At the PBEsol level, Nb2Cr2CN (P4mm) shows a density of states within about 0.2 eV of the Fermi energy of 0.430 states/eV per atom.

According to LDA (VWN), 1T-FeCl2 (P-3m1) (started as C2/m) has a density of states within about 0.2 eV of the Fermi energy of 0.834 states/eV per atom, a Fermi-surface average of vF of 1.368 10⁵ m/s, a spin polarization near the Fermi level of -100 % and a maximum atom-resolved spin moment of 3.492 μB. Experimentally, FeCl2 (hexagonal, R-3m) has an ordered moment of 4.4 μB (for Fe, neutron diffraction).